DFT results

* monoclinic hafnium oxide in P2<sub>1</sub>/c, No. 14, Hg<sub>Hf</sub>, charge -3, spin 1/2, about C1 symmetry, nucleus: O with 3 Hf at 2.09 to 2.14 Å, 2.59 Å from the atom with the most spin: r²SCAN on HSE06 geometries (remark: this charge is never the stable one; in a test radical the isotropic part was over 25% off the all-electron value) isotropic ¹⁷O HFCC -44.8 MHz, uniaxial hyperfine constant b of the oxygen-17 nucleus (A∥ = a + 2b) -5.65 MHz